DFT results

r²SCAN predicts that B2 TlMg in No. 221 has a formation energy per atom of -0.03 eV per atom. Measurements on it find a formation enthalpy of -12 kcal/mol (298 K).
r²SCAN+rVV10 predicts that ScBC in Cmcm has a formation energy per atom of -0.65 eV per atom.
r²SCAN predicts that Zr2ScC3 in No. 164 has a formation energy per atom of -0.78 eV per atom.
r²SCAN+rVV10 gives CdCuCsSb4 in No. 119 a formation energy per atom of -0.14 eV per atom.
r²SCAN+rVV10 predicts that PaLaN2Se in No. 156 has a formation energy per atom of -2.08 eV per atom.
r²SCAN+rVV10 gives Tl2Rb2GeO4 in No. 14 a formation energy per atom of -1.48 eV per atom.
r²SCAN+rVV10 predicts that Bi2SrLiI in No. 129 has a formation energy per atom of -0.97 eV per atom.
r²SCAN gives ZrHf2N in No. 194 a formation energy per atom of -0.98 eV per atom.
r²SCAN predicts that LuKS2 in No. 166 has a formation energy per atom of -2.14 eV per atom.
r²SCAN gives NbBO4 in I41/a a formation energy per atom of -2.60 eV per atom.
rev-vdW-DF2 predicts that AuCs2Cl4 in No. 2 has a formation energy per atom of -1.41 eV per atom.
r²SCAN+rVV10 predicts that ordered Cs0.5Na0.5SbS2 in No. 13 has a formation energy per atom of -0.83 eV per atom.
r²SCAN predicts that W6NdSi2 in No. 139 has a formation energy per atom of -0.01 eV per atom.
GGA-PBEsol predicts that PtYSi3 in No. 107 has a formation energy per atom of -0.81 eV per atom.
r²SCAN predicts that GaYGe in No. 187 has a formation energy per atom of -0.69 eV per atom.
r²SCAN+rVV10 gives Tl3SrCl5 in Cm a formation energy per atom of -1.74 eV per atom.
r²SCAN+rVV10 predicts that ThBaTe4 in No. 63 has a formation energy per atom of -1.43 eV per atom.
r²SCAN+rVV10 gives CsOH in No. 36 a formation energy per atom of -1.47 eV per atom. In experiments on CsOH (Cmcm), the formation enthalpy is -416.2 kJ/mol (298.15 K).
r²SCAN predicts that HfAl3ZnN5 in No. 156 has a formation energy per atom of -1.43 eV per atom.
r²SCAN gives MgGeO3 in No. 12 a formation energy per atom of -2.34 eV per atom. When MgGeO3 (phase not stated) is measured, the formation enthalpy is -1208.3 kJ/mol (298 K).
r²SCAN+rVV10 predicts that NaAlS2 in C2/c has a formation energy per atom of -1.42 eV per atom.
rev-vdW-DF2 predicts that NaAgWSe4 in I222 has a formation energy per atom of -0.38 eV per atom.
r²SCAN+rVV10 predicts that CuYSi in No. 194 has a formation energy per atom of -0.74 eV per atom.
GGA-PBEsol predicts that Mo2H in No. 162 has a formation energy per atom of 0.14 eV per atom.